When the initial uptake of SiH3(NSi2H6) with no inhibitor on clean TiN(100) versus NH$_2$/NH-terminated amorphous Si$_3$N$_4$ (4.3 and 4.3 nm⁻², respectively) (at 10 Pa precursor) is calculated with transition-state theory on rev-vdW-DF2//r2SCAN+rVV10 (no better than guessing on published processes) (remark: this method missed its lab check on sticking probabilities; first steps on ideal surfaces, not a film's selectivity; one patch of a glass that a learned potential made; the limits are for a further step that takes 1 s or no time; the slab has a lower form; this approach missed its lab check on selectivity; uptake on Si3N4 may be too low; uptake on TiN(100) may be too high), the lower limit of log10 of the uptake rate on TiN(100) over that on Si$_3$N$_4$ at 150 °C is 8.3, the lower limit of log10 of the uptake rate on TiN(100) over that on Si$_3$N$_4$ at 250 °C is 6.3, the lower limit of log10 of the uptake rate on TiN(100) over that on Si$_3$N$_4$ at 350 °C is 5.0 and the upper limit of log10 of the uptake rate on TiN(100) over that on Si$_3$N$_4$ at 150 °C is 9.9.